| crystal | symmetry | case | method | remark | result |
|---|---|---|---|---|---|
| amorphous gallium-zinc oxide (1:2 Ga:Zn) | - | 13 O atoms (those within 4 Å of the defect) at an O vacancy (charge 0; the missing O was bonded to 1 Ga and 3 Zn; nearest metals Ga at 1.4 Å, Zn at 2.0 Å, Zn at 2.4 Å, Zn at 2.5 Å and Ga at 3.4 Å) | r²SCAN | not checked against measurements; a learned potential made the glass; includes a lasting rearrangement of the glass | site-averaged initial-state O 1s CLBE shift relative to the same sites without the defect -0.39 eV |
| bare monoclinic WO3(001) | - | ordered monolayer of the phosphonic acid C11H23O3P (R-PO(OH)2 → RPO3H* + H*, R = undec-10-enyl, H* on a surface anion), 1.84 molecules per nm², 1 per cell | rev-vdW-DF2 | protons moved, so the layer isn't quite the equation's product | number of gauche defects in the chains 0 per cell; avg. no. of bonds to substrate 1 per molecule; adsorbate–surface O–W bond length 2.12 Å |
| amorphous mixed oxide of indium, gallium and zinc in the atomic proportions 2:1:3 | - | O atom (bonded to 1 In, 1 Ga and 1 Zn at 1.81 to 2.16 Å), defect-free, quenched sample 5 | LAK on r2SCAN geometries | such values missed their lab check; a learned potential made the glass | C_Q (e²qQ/h) of ¹⁷O 3.77 MHz |
| fifth transition state in the aqueous cleavage of the Si-Ge bond of SiF3-Ge(GeH3)3 (a cluster model of SiGe) by F⁻ | - | 3 further explicit waters, etchant at 1 mol/L, associative path; at this point: H transfer | B3LYP-D4/C-PCM | - | d(Si–Ge) for the bond to the leaving group 4.648 Å; magnitude of the unstable-mode frequency 1250 cm⁻¹ |
| pristine Al(111) | - | surface Al atom (bonded to 8 Al, and to C of the adsorbate; level with the adsorbate-free surface's top heavy atom; one of 2 alike) beside the adsorbed product of the step Co(C5H5)(CO)* → Co(C5H5)* + CO* (earlier: CoCp(CO)2 dissociates at its bond to CO), coverage 0.91 per nm² | RPBE ΔSCF on r2SCAN+rVV10 geometries | its lab check passed, but had no case like this; the product may have lower forms | Al 2p3/2 binding energy (referenced to the Fermi level, calibrated to one measured line) 72.57 eV; aluminum 2p3/2 core-electron binding energy shift (ΔCEBE) from the same level in the substrate -0.08 eV |
| 4H-SiC | P63mc, #186 | Ta interstitial defect (Ta_i), 4H polytype, charge +2, spin 1/2, about Cs symmetry, nucleus: Si with 3 C at 1.76 to 1.92 Å and 1 Ta at 2.26 Å, 2.26 Å from the atom with the most spin | PBEsol on HSE06 geometries | - | net unpaired spin inside the atomic Voronoi polyhedron -0.005 electrons |
| monoclinic HfO2 | P21/c, #14 | S–Ti defect pair (S_O–Ti_Hf), charge -2, spin 1, on the O site with 3 Hf at a mean 2.08 Å, about C1 symmetry, nucleus: Ti with 6 O at 2.16 to 2.31 Å and 1 S at 2.33 Å, part of the defect and with the most spin | DD-PBE0 on HSE06 geometries | transition-metal guests' couplings missed their lab check; much of the isotropic part may be the PAW potential's error; the orbital term is left out, and may be large | isotropic HFCC of titanium-47 35.4 MHz |
| elementary step CHCHO* + * → HCO* + CH* on Ir(100) | - | - | rev-vdW-DF2 | - | transition-state C–C bond length for the bond being broken 1.88 Å; ν‡ (magnitude of the imaginary frequency, fixed slab) 480 cm⁻¹; net Bader charge of the adsorbate at the transition state -0.52 e; E_ZPE(TS) − E_ZPE(IS) -0.08 eV |
| clean alpha-Al2O3 (1-102) | - | ordered monolayer of the amine C8H19N (R-NH2 → RNH2*, R = octyl), 2.74 molecules per nm², 2 per cell | BEEF-vdW on rev-vdW-DF2 geometries | this kind of calculation missed its lab check; such changes were mostly too negative | coating-induced vacuum level shift without band bending -1.69 eV |
| polar orthorhombic (Pca21) Hf0.25Zr0.75O2 with Mg on 6.25% of the cation sites and compensating vacancies on 3.12% of the O sites | - | stress-free, one quasi-random Zr23Hf7Mg2O62 cell, uniform polarization reversal with the polar and spacer layers swapping roles | r2SCAN+rVV10 | this method missed its lab check; real films switch at far lower fields | E_c,int from the path's maximum slope, forward direction 8.1 MV/cm; intrinsic coercive field from max. dE/dP along the path, backward switching 3.9 MV/cm |
| monoclinic (P21/c) ZrO2 with La on 6.25% of the cation sites and Ta on 6.25% of the cation sites | - | clamped to the polar phase's (001) plane at -2% biaxial strain, in its own lowest orientation, one quasi-random Zr28La2Ta2O64 cell | HSE06 on r2SCAN+rVV10 geometries | not checked against measurements | energy difference from the polar Pca2_1 film, E − E_film(Pca2_1) -27.8 meV per formula unit |
| amorphous SiO2 film surface carrying 4.1 fluorine atoms per nm² | - | ligand transfer F* + Ga(CH3)3 → CH3* + GaF(CH3)2, which hands CH3 to a top Si atom (originally bonded to 3 O and 1 F), 1.45 nm² cell | rev-vdW-DF2//r2SCAN+rVV10 | r2SCAN+rVV10 missed its lab check on barriers; one patch of a glass that a learned potential made; the surface is metastable, as it has a lower form | activation energy from the adsorbed state 1.33 eV; transition-state energy vs. reactants at infinite separation 0.83 eV; energy barrier of the back reaction from the adsorbed products 1.30 eV; overall barrier including desorption (largest rise from any state to a later one) 1.33 eV |
| gas-phase proton-transfer reaction WCl2F4 + HCl → WCl3F3 + HF | - | - | PW6B95-D3(BJ)//ωB97X-D3(BJ) | the same calculation in ωB97M-V missed its lab check on activation energies | activation enthalpy ΔH‡ at 298 K for the singlet pathway from isolated reactants 96.2 kJ/mol |
| [Mn(C6H5O7)(H2O)3]⁰(aq) | - | octahedral, quintet, ligand bound by 1 alcohol O and 2 carboxyl O, protonated at carboxyl O; ligand, in any protonation state: citrate | ωB97M-V/SMD//B3LYP-D4 with no outer waters | - | partial charge on Mn from IAO population analysis 1.68 e; total IAO partial charge on citrate -2.08 e; average IAO charge per water ligand 0.14 e; maximum hydrogen IAO charge 0.452 e; integrated spin density on Mn 3.88 |
| Cl-adsorbed Si(111) (θ = 10.4 Cl/nm², clean starting surface: 2×2 with adatoms and rest atoms) | - | removal of one surface atom as SiCl2(g), 1.53 nm² cell | rev-vdW-DF2//r2SCAN+rVV10 | not checked against measurements; a rebuilt layer, which a real surface needn't reach; an upper bound | energy cost of removal at the easiest site found, with any ligands abstracted from the surface 1.50 eV |
| gaseous Mn(OH)(Me-amd)⁺ | - | quintet, cation of: (N,N'-dimethylacetamidinato)(hydroxo)manganese | ωB97X-D3(BJ) | - | Mn-O internuclear distance 1.731 Å; distance from the Mn centre to the nearest ligand N atom 1.881 Å; longest Mn–N distance from the central atom to a ligand 1.939 Å; bond angle ∠(N–Mn–N) 69 °; narrowest N–Mn–O angle 125 °; max. bond angle N-Mn-O 165 ° |
| amorphous mixed oxide of indium, gallium and zinc in the atomic proportions 4:1:1 | - | Ga atom (with a share of the trapped electrons; neighbours O at 1.94, 1.95, 1.97 and 2.19 Å; nearest metal In at 2.81 Å; 1.69 Å from the defect) at an O vacancy with one H 2.6 Å away (charge -1; as H on metal; the missing O was bonded to 3 In and 1 Zn; the metals nearest to the vacant site are Ga at 1.7 Å, In at 1.7 Å, In at 2.5 Å, In at 2.9 Å and Zn at 3.2 Å) | r²SCAN | such values missed their lab check; a learned potential made the glass; metals trap two of the electrons, and in HSE06 such forms are almost never as stable as charge +1; the sign means little, as η is near 1 | ⁷¹Ga quadrupolar coupling constant C_Q 8.9 MHz; quadrupole asymmetry parameter η 0.81 |
| polar orthorhombic (Pca21) Hf0.75Zr0.25O2 with Ge on 6.25% of the cation sites | - | stress-free, one quasi-random Hf23Zr7Ge2O64 cell, uniform polarization reversal with the polar and spacer layers swapping roles | LDA | the same calculation in r2SCAN+rVV10 missed its lab check; another path to the same state is lower; real films switch at far lower fields | E_c,int from the path's maximum slope, forward direction 15.8 MV/cm; intrinsic coercive field from max. dE/dP along the path, backward switching 16.0 MV/cm |
| ZrSi2 | Cmcm | interstitial O, under 1 bar each of H2O and H2, if no compound forms | RPBE on rescaled r2SCAN geometries | not checked against measurements | log10 of the oxygen solubility (atoms per host atom) at 100 °C -20.0; log10 of the oxygen solubility (atoms per host atom) at 400 °C -12.1; log10 of the oxygen solubility (atoms per host atom) at 800 °C -8.3 |
| tetragonal SrTiO3 | I4/mcm, #140 | Tc-on-Ti substitution (Tc_Ti), charge +2, spin 1/2, about C1 symmetry, nucleus: O with 1 Tc at 1.82 Å, 1 Ti at 2.21 Å and 2 Sr at 2.73 Å, 1.82 Å from the atom with the most spin | r2SCAN on HSE06 geometries | some of the distortion may be the host's own | ¹⁷O C_Q -0.86 MHz; net unpaired spin inside the atomic Voronoi polyhedron -0.029 electrons |
| As-site-doped AlAs (F-43m) with 6.8×10²⁰ C atoms per cm³ (3.12% of that sublattice) | - | periodic array of neutral dopants, at the undoped r2SCAN lattice, no spin-orbit coupling | LAK on r2SCAN geometries | not checked against measurements | hole Fermi energy E_v − E_F of the undoped host at equal hole density in the rigid-band approximation 0.146 eV; Fermi-level DOS of the undoped crystal in the rigid-band approximation (RBA) at the same hole density p 6.9e+21 per eV per cm³ |
| Sn at the (10-13)[1-210] symmetric tilt grain boundary in hcp Ru | - | one solute atom per 0.67 nm² | PBEsol | only its sign in r2SCAN was checked against measurements | free-surface minus interface segregation energy per solute atom (Rice-Wang, negative = embrittling), with the most stable site on either fracture surface -2.15 eV |
| aqueous cleavage of the Si-O bond of Si(CH=CH2)(CH3)2-OSiH3 (a cluster model of a silylated oxide or low-k film) by water | - | 3 further explicit waters, in pure water, direct path with no adduct | ωB97M-V/SMD//B3LYP-D4 | this method missed its lab check | gas-phase ΔE_el part of the activation Gibbs energy at 25 °C 122.7 kJ/mol; continuum solvation contribution to the Gibbs energy of activation at 25 °C -34.2 kJ/mol; ΔZPE‡ at 25 °C -1.0 kJ/mol; thermal enthalpy component of the free energy barrier at 25 °C -4.4 kJ/mol; entropic contribution (−TΔS‡) to the Gibbs free energy of activation at 25 °C 54.3 kJ/mol |
| formation of Rh(CH2CHCH2)2* and CH2CHCH2* from Rh(CH2CHCH2)3* on rhodium (211) precovered with CO at an areal density of 7.3 × 10¹⁴ cm⁻² | - | 1.78 nm² cell | r2SCAN+rVV10//rev-vdW-DF2 | the same calculation in rev-vdW-DF2 missed its lab check on clean surfaces' barriers; the slab's lower magnetic state isn't used; it binds differently on the clean surface; the clean surface's value is doubtful | TS energy shift, covered minus clean surface, gas-referenced 1.52 eV |
| amorphous Ga2O3 | - | O atom (bonded to 3 Ga at 1.86 to 1.89 Å), defect-free, quenched sample 5 | LAK on r2SCAN geometries | such values missed their lab check; a learned potential made the glass | C_Q (e²qQ/h) of ¹⁷O 5.23 MHz |
| SiH3SiHSiH3 on Ni/Si-terminated NiSi(111) in the presence of preadsorbed PF3 (2.6 × 10¹⁴ cm⁻²) | - | 1.16 nm² cell | r2SCAN+rVV10//rev-vdW-DF2 | the same calculation in rev-vdW-DF2 missed its lab check on clean surfaces | formation energy referenced to gas-phase SiH4 and H2 -0.99 eV; change in E_ads with respect to the pristine surface (positive = less strongly bound) 0.24 eV |
| w-InN | - | C-on-N substitution (C_N), neutral, 1 unpaired electron | r²SCAN | rough, as its electronic state depends on the k-points; sensitive to a small gap between the defect's levels | on-site force constant of C along the softest direction 10.0 eV/Å²; on-site force constant of C along the intermediate principal axis 12.4 eV/Å²; on-site IFC of C (stiffest axis) 13.9 eV/Å² |
| reaction Cu(Me-amd)* → Cu* + Me-amd* on Al-terminated θ-CuAl2(001) precovered with 2.7 CH3CH(CH2)CH3 per nm² | - | 1.46 nm² cell, Me-amd: N,N'-dimethylacetamidinate | r2SCAN+rVV10//rev-vdW-DF2 | the same calculation in rev-vdW-DF2 missed its lab check on clean surfaces' barriers; the surface itself rearranges; the saddle has no imaginary mode on a rigid slab; the search may have missed a lower arrangement of the layer | activation barrier relative to the adsorbed reactant 0.13 eV |
| cleavage of the Si–Br bond by water, assisted by H3PO4, in the Si(SiH3)3–Br cluster model of halogen-etched silicon in aqueous solution | - | 3 further explicit waters, etchant at 1 mol/L, associative path | PBE0-D3(BJ)/SMD//B3LYP-D4 | this method missed its lab check; no saddle was found, so a constrained structure stands in for it | Gibbs energy of activation Δ‡G for TS1 measured from the isolated reactants (formation of the Si-O bond, 25 °C) 36.4 kJ/mol |
| zinc-blende GaP | F-43m | interstitial H, net spin 1 μB at charge 0 and 0 μB at charge -1, in a metastable form at charge 0 | HSE06 | one charge is never the lowest (negative U); from an extrapolated curve; such barriers missed their lab check, and real ones can be far lower | height of the crossing point above the initial-state minimum in the configuration coordinate diagram, hole capture at q = -1 0.06 eV |
| reaction NiCp(NO)(g) + 5/2 N2H4(g) → Ni(s) + 5 HCN(g) + 5 H2(g) + NO(g) | - | - | ωB97M-V with measured sublimation enthalpies | this method missed its lab check | 298 K reaction enthalpy 3.11 eV |
| GaSb | F-43m | in tension along [100], other stresses relaxed | r²SCAN | - | true stress σ at a tensile strain of 30% 13.6 GPa; true stress σ at a tensile strain of 32.5% 13.0 GPa |